Computed values

With MACE-MPA-0 (machine-learned potential), we obtain for PdIr3Si8 in Cmmm a Voigt–Reuss–Hill shear modulus of 26.97 GPa, an aggregate Young's modulus Y (VRH) of 77.01 GPa and a Γ-point frequency of the computational cell's topmost phonon branch of 355.2 cm-1.

With LDA, we obtain for tetragonal TiAl (titanium monoaluminide) in P4/nmm, no. 129 a DOS within ~0.2 eV of E<sub>F</sub> of 0.968 states/eV per atom and a mean Fermi velocity ⟨v<sub>F</sub>⟩ of 2.477 10⁵ m/s.